{"formula": "product complex of the gas-phase protolysis ScCp2Cl + HCl → ScCpCl2 + CpH", "case": "spin-zero state", "xc": "ωB97X-D3(BJ)", "Sc-C distance (bond that the reaction breaks) [Å]": 2.76, "Sc-C Mayer bond order (bond that the reaction breaks)": 0.63, "H-Cl distance (bond that the reaction breaks) [Å]": 3.08, "H-Cl Mayer bond order (bond that the reaction breaks)": 0.00, "Sc-Cl distance (bond that the reaction forms) [Å]": 2.35, "Sc-Cl Mayer bond order (bond that the reaction forms)": 0.98}